Calculated properties

Calculations on a pair made of sulfur on a lattice site and antimony on a lattice site in Si (charge 0, spin 1/2, about C3v symmetry, nucleus: Si with 4 Si at 2.34 to 2.36 Å, 5.83 Å from the atom with the most spin, mean of 3 alike) with DFT-HSE06 (remark: the cell is far too small for this state; the isotropic part lacks core polarization) yield a Fermi-contact hyperfine coupling a for silicon-29 of -20.0 MHz and a ²⁹Si anisotropic hyperfine parameter b (with A∥ = a + 2b) of -0.36 MHz.
With PBEsol on HSE06 geometries, we obtain for a pair made of magnesium at the silicon position and oxygen at the carbon position in 4H-SiC (4H polytype, charge -1, spin 1/2, on the hexagonal site of C and the quasi-cubic site of Si, about Cs symmetry, nucleus: Si with 4 C at 1.88 to 1.90 Å, 2.72 Å from the atom with the most spin, mean of 2 alike) (remark: the isotropic part lacks core polarization) a Fermi-contact hyperfine coupling a for silicon-29 of -34.5 MHz and a ²⁹Si anisotropic hyperfine parameter b (with A∥ = a + 2b) of -1.30 MHz.